Computed values

compound	space group	case	method	remark	change in the fault energy per 1% of sites (of the As sites, estimated for a dilute random solution) [mJ/m²]
boron arsenide	#216	N_As at the (111) CTB, rotational twin, charge state 0	r²SCAN (VASP)	not checked against measurements; no larger than its uncertainty	-0.3